Simulation summary

We ran r2SCAN meta-GGA on C_Al-Si_Al in sapphire (alumina) (charge +1, C3 symmetry) and found that its average C–O bond length over 3 bonds to the defect C is 1.400 angstrom, its average Si–O bond length over 3 bonds to the defect Si is 1.762 angstrom and its net spin magnetic moment is 1 μB.

We ran HSE06 at r2SCAN's lattice on the point defect C_La in A-lanthanum oxide (charge +1, at a 4-fold site of O, 4-fold site of O and a 4-fold site of O, C1 symmetry) (remark: the structure may be metastable in r2SCAN) and found that its average C–O bond length over 3 bonds to the defect C is 1.294 angstrom.